DFT results

With r2SCANh, we obtain for Os₂CaO₆ (space group Pnma) a calculated minimum direct energy gap of 1.43 eV, a density of 8.11 g/cm³ and an E_hull (compound itself excluded from the hull) of -43 meV/atom.